Simulation summary

Task: estimate the GGA-PBEsol result for the polar Pca2₁ phase of ZrO2 with 6.25 cat.% Ge and 6.25 cat.% Ce (0 GPa, Zr28Ge2Ce2O64 quasirandom supercell, single configuration, single domain, 1-axis on the long axis, 3-axis on the polarization vector as defined from cubic fluorite) (remark: not checked against measurements).
Answer: elastic stiffness C44 64 GPa, elastic stiffness C55 48 GPa and elastic stiffness C66 86 GPa

Task: estimate the G0W0@ωB97X-D3(BJ)//ωB97X-D3(BJ) result for gaseous InF3(NCMe) (name: (acetonitrile)trifluoroindium).
Answer: E_B of occupied level 1 (numbered from the HOMO, degenerate levels grouped) 12.9 eV

Task: estimate the PBEsol on HSE06 geometries result for an osmium-on-gallium substitution in wurtzite GaN [P63mc] (charge +2, spin 1/2, about Cs symmetry, nucleus: Ga with 4 N at 1.92 to 2.03 Å, 3.29 Å from the atom with the most spin, mean of 2 alike) (remark: the isotropic part lacks core polarization).
Answer: Fermi contact term for ⁶⁹Ga 40.0 MHz and anisotropic part (A∥ − a_iso)/2 of the ⁶⁹Ga hyperfine interaction 4.99 MHz

Q: What does HSE06 ΔSCF on r2SCAN+rVV10 geometries give for an O atom (in a molecule with no bond to the surface; bonded to H and C; accepting an H bond from N, donating an H bond to N) of intact adsorbed acetic acid on a-Si3N4 with 4.3 NH2 sites and 4.3 NH sites per nm² of surface (surface coverage 0.86 nm⁻²) (remark: its lab check passed, but had no case like this; one small patch, and a learned potential made the glass; the surface is metastable, as it has a lower form)?
A: The O 1s core ionization energy (relative to the vacuum level of the surface with no adsorbate, calibrated using one experimental peak) is 536.88 eV.

Q: What does DD-r2SCAN give for Zr on Si's site next to a vacancy of O in alpha-quartz SiO2 [P3221] (net spin 0 μB at charge +2 and 1 μB at charge +1, in a metastable form at charge +1) (remark: it has rearranged away from the named sites; one charge is never the lowest (negative U); an unsure charge correction)?
A: The configuration-coordinate difference ΔQ between the q = +2 and q = +1 equilibrium geometries is 17.79 amu^½ Å and the maximum atomic displacement between charge states +2 and +1 is 1.77 Å.

Q: What does r²SCAN give for ZrO2 [P21/c] (baddeleyite form, lattice parameters a < b < c, monoclinic angle β = 99°, under (011)[100] shear stress only) (remark: not checked against measurements; the functionals may not fail in the same way; the crystal gives way abruptly)?
A: The engineering shear strain γ at the ideal shear strength is 14 %.

Task: estimate the RPBE//rev-vdW-DF2 result for SiH3CH3 adsorbed on Ni-terminated δ-Ni2Si(100) (axes b < a < c) precovered with 2.9 PF3 per nm² (1.05 nm² cell) (remark: the same calculation in rev-vdW-DF2 missed its lab check on clean surfaces; it may split as it lands).
Answer: adsorption energy E_ads (negative = bound) -0.86 eV and ΔE_ads relative to the clean surface (positive = weaker adsorption) 0.19 eV

Q: What does HSE06 on r2SCAN geometries give for an O atom (bonded to 2 Ga and 1 Zn; 3.53 Å from the defect) at an O vacancy (charge 0; the missing O was bonded to 1 In, 2 Ga and 1 Zn; nearest metals In at 1.6 Å, Ga at 2.0 Å, Zn at 2.1 Å, Ga at 2.2 Å and Zn at 3.6 Å) in amorphous phase of In-Ga-Zn-O with 1:3:2 cation stoichiometry (remark: such values missed their lab check; a learned potential made the glass)?
A: The ¹⁷O C_Q is 5.92 MHz.

Q: What does r2SCAN+rVV10 give for a free-standing (101) film of 6 cation layers cut from tetragonal (P42/nmc) Hf0.5Zr0.5O2 (indexed on a 3.6 × 3.6 × 5.2 Å cell, Hf and Zr in alternate planes, with 2 H2O taken up on each face, doped with 1 Si for Hf per 45 Å² cell, dopants in the second cation layer at the face with the higher vacuum level before doping) (remark: not checked against measurements; sensitive to the arrangement of H)?
A: The ΔE_vac(doped) − ΔE_vac(undoped), both taken as the originally higher-E_vac face minus the originally lower one is -0.02 eV.

Q: What does r2SCAN on r2SCAN+rVV10 geometries give for the reaction In-O + NH3 → In-NH2 + H-O of one molecule with one In-O bond in non-crystalline In2O3 (one typical site: 2.24 Å bond, attacked In with 6 O neighbors, leaving O with 4 In neighbors, angles to the bond 99°, 100° and 103°) (remark: not checked against measurements; a learned potential made the glass; other bonds change too; the search is unsure in glasses with a metal; includes a lasting rearrangement of the glass)?
A: The energy of the molecular precursor state relative to the gas-phase molecule plus the empty glass is 2.28 eV.

Task: estimate the binary-encounter-Bethe (BEB) theory on Hartree-Fock orbitals with an ωB97M-V threshold result for gaseous BCl2(NC4H8) (name: dichloro(pyrrolidino)borane) (remark: not checked against measurements).
Answer: electron-impact total ionization cross section (TICS) at 10 eV 0.102 Å², electron-impact total ionization cross section (TICS) at 12 eV 0.402 Å², electron-impact total ionization cross section (TICS) at 15 eV 1.96 Å², electron-impact total ionization cross section (TICS) at 20 eV 6.07 Å², electron-impact total ionization cross section (TICS) at 30 eV 12.3 Å² and electron-impact total ionization cross section (TICS) at 50 eV 17.8 Å²

Task: estimate the r2SCAN molecular dynamics result for one impact of a neutral 25 eV Ar atom on hydroxylated monoclinic HfO2 (-111) with terminal and bridging OH densities of 2.3 and 2.3 nm⁻² (incident along the normal, aimed at a point 0.1 Å from the highest Hf atom, on a line that passes 1.78 Å from O 0.7 Å below the top and 0.10 Å from Hf 1.7 Å below the top, slab at 0 K) (remark: not checked against measurements; one trajectory, not a mean).
Answer: number of broken bonds remaining in the slab 0.00

Task: estimate the HSE result for the vacancy–yttrium complex (V_O–Y_Zr) in ordered Hf0.5Zr0.5O2 [Pc] (on the O sublattice with 1 Hf and 2 Zr neighbours, average bond length 2.11 Å, total magnetization 0 μB for q = -1 and 1 μB for q = -2, in a metastable structure at q = -1) (remark: one charge is never the lowest (negative U); the pair isn't bound at some charges; from an extrapolated curve; such values missed their lab check).
Answer: E(q = -2, R_eq of q = -1) − E(q = -2, R_eq of q = -2) 0.76 eV and Huang–Rhys factor for lattice relaxation after the charge-state change -1 → -2, evaluated in charge state -2 20

Q: What does r²SCAN give for a Ga atom (bonded to 4 O; 3.63 Å from the defect) at interstitial H (charge -1; as a hydroxyl; nearest metals Ga at 2.2 Å, Ga at 2.3 Å, In at 2.7 Å, Ga at 3.3 Å and Ga at 3.6 Å) in In-Ga-O in the amorphous phase (In:Ga at. ratio 1:5) (remark: such values missed their lab check; a learned potential made the glass; the structure isn't a minimum in HSE06; it may ionize in a larger cell; metals trap two of the electrons, and in HSE06 such forms are almost never as stable as charge +1)?
A: The ⁷¹Ga quadrupolar coupling constant C_Q is -15.8 MHz and the quadrupolar asymmetry is 0.46.

Q: What does HISS give for a missing O atom near the interface of SiO2 on a relaxed Si0.25Ge0.75(001) substrate (a-SiO2, distance to interface 1: 4.0 Å, site coordination: 2 Si, E_F = E_VBM(Si0.25Ge0.75), reference: O2 molecule) (remark: one site in one model; not converged with the cell's size; not checked against measurements)?
A: The formation energy for a defect charge of +2 is 9.18 eV.

Task: estimate the ωB97M-V/SMD//B3LYP-D4 result for the aqueous cleavage of the Si-H bond of SiH(SiH3)F-H (a cluster model of silicon) by HF2⁻ (3 further explicit waters, etchant at 1 mol/L, associative path) (remark: this method missed its lab check).
Answer: contribution of the gas-phase electronic energy to Δ‡G at T = 25 °C -37.5 kJ mol⁻¹, continuum solvation contribution to the Gibbs energy of activation at 25 °C 45.7 kJ mol⁻¹, ZPE correction to the activation free energy at 25 °C -1.6 kJ mol⁻¹, finite-temperature enthalpy correction to the Gibbs free energy barrier (without ZPVE) at 25 °C 3.5 kJ mol⁻¹ and −TΔ‡S (25 °C) 42.1 kJ mol⁻¹

Task: estimate the ωB97M-V//ωB97X-D3(BJ) result for the gas-phase dissociative electron attachment e⁻ + VCl3(NHtBu) → VCl2(NHtBu)⁻ (rearranged) + Cl (remark: not checked against measurements).
Answer: thermodynamic energy threshold E_thr at 0 K 1.18 eV

Task: estimate the r2SCAN ΔSCF on r2SCAN+rVV10 geometries result for a surface Pt atom (bonded to H and 9 Pt; level with the adsorbate-free surface's top heavy atom; one of 3 alike) beside the adsorbed product of the step GeH4 → GeH3* + H* on bare Pt(111) (coverage 0.94 per nm²) (remark: its lab check passed, but had no case like this; the program warned about the relaxation's electronic state; the product may have lower forms).
Answer: BE(Pt 4f7/2) relative to the Fermi edge with single-line experimental calibration 70.86 eV, Pt 4f7/2 core-level shift with respect to the substrate line -0.20 eV, Pt 4f7/2 initial-state shift vs. the substrate line -0.41 eV and final-state term of ΔE_B(Pt 4f7/2) relative to the substrate peak 0.21 eV

Task: estimate the RPBE//rev-vdW-DF2 result for HfH(NH2)Cl2* → Hf(NH2)Cl2* + H* on Hf/N-terminated HfN(100) (remark: this method puts whole depositions too far uphill).
Answer: reaction energy relative to isolated adsorbed species, without coadsorbate interactions 1.00 eV

Q: What does r2SCAN+rVV10 give for the etch step *Al + *OH + HCl(g) + H2O(g) → *Al-Cl + H2O(g) + H2O(g) (HCl turning OH into H2O, with H2O as the proton's relay) on AlN(0001) with 3 OH + 1 H2O per four top-layer Al atoms, one on each (1.00 nm² supercell) (remark: not checked against measurements; a better way to the gas may need less; a higher saddle may lie on the way; a lower path may exist; other bonds change too; the polar slab has an unscreened field; the saddle covers only a later part of the step; the surface is metastable, as it has a lower form)?
A: The overall energy barrier (largest increase from any state to a subsequent one, including desorption) is 3.45 eV.

Task: estimate the r2SCAN-D4//ωB97X-D3(BJ) result for the gas-phase ion-pair formation e⁻ + MnCp(C2H4)(CO)2 → MnCp(CO)2⁻ + C2H4⁺ + e⁻ (remark: not checked against measurements; the double hybrid and the other functionals disagree).
Answer: thermodynamic energy threshold E_thr at 0 K 10.03 eV

Q: What does r²SCAN give for a Ga atom (bonded to 4 O; to 5 O without the defect; 3.14 Å from the defect) at interstitial H (charge +1; as a hydroxyl; nearest metals Ga at 2.4 Å, Ga at 2.5 Å, Ga at 2.7 Å, Ga at 3.1 Å and Ga at 3.4 Å) in amorphous Ga-Zn oxide (Ga:Zn = 5:1) (remark: not checked against measurements; a learned potential made the glass; includes a lasting rearrangement of the glass; without the cell's charged background, about 0.2 eV higher per unit of positive charge; with the core hole its sign may differ)?
A: The Ga 1s binding energy shift in the initial-state approximation, relative to the Ga mean in the pristine film is 0.35 eV and the initial-state gallium 1s core-electron binding energy minus that of the same atom without the defect is 0.06 eV.

Task: estimate the r²SCAN result for InN [P63mc] (wurtzite, uniaxial tension along [10-10], all other stress components relaxed).
Answer: transverse strain ε_[-12-10] under an applied tensile strain of 1% -0.4 %, transverse strain ε_[-12-10] under an applied tensile strain of 2.5% -0.9 %, transverse strain ε_[-12-10] under an applied tensile strain of 5% -1.7 %, transverse strain ε_[-12-10] under an applied tensile strain of 7.5% -2.3 %, transverse strain ε_[-12-10] under an applied tensile strain of 10% -2.8 % and transverse strain ε_[-12-10] under an applied tensile strain of 12.5% -3.2 %

Task: estimate the PBEsol ΔSCF on r2SCAN+rVV10 geometries result for an O atom (bonded to C and Ti) of intact adsorbed Ti(OMe)4 on clean NiSi(010) slab (Miller indices referred to the Pnma cell with b shortest) (surface coverage 0.89 nm⁻²) (remark: its lab check passed, but had no case like this; the thin slab distorts; the surface is metastable, as it has a lower form; partly dissociated, with a bond stretched by over 18%).
Answer: BE(O 1s) relative to the Fermi edge with single-line experimental calibration 531.98 eV